Calculated properties

## NiMg<sub>2</sub>O<sub>4</sub> (#65)
RS-DDH results
calculated minimum direct energy gap: 3.397 eV

## BiMn<sub>2</sub>Na<sub>3</sub>O<sub>6</sub> (#5), (001) plane strained biaxially by +2.25%
MACE-MPA-0 (machine-learned potential) results
strain energy per atom: 9.051 meV per atom
mean in-plane normal stress in the tension-positive convention: 4.772 GPa

## Mg2Ge2PSb3 (C2)
DFT (PBEsol) results
E<sub>f</sub>: -0.08 eV per atom

## ZnMnF<sub>4</sub> (#2)
r2SCAN+rVV10 results
remark: not the ground state
maximum local spin moment: 4.421 μ_B

## Sn<sub>3</sub>Ag<sub>2</sub>Ni<sub>2</sub> (#38)
DFT-LDA results
mean atomic volume: 18.1 Å³ per atom

## K2PdHg2Cl8 (C2/m)
r2SCAN meta-GGA results
remark: doubtful
hole effective mass (harmonic mean over directions): 4.164 m₀

## TaOI<sub>3</sub> (#12)
rev-vdW-DF2 results
calculated minimum direct energy gap: 1.014 eV

## AlGd<sub>3</sub>O (#115)
DFT (PBEsol) results
DOS within ~0.4 eV of E<sub>F</sub>: 1.062 states/eV per atom
maximum local spin moment: 6.918 μ_B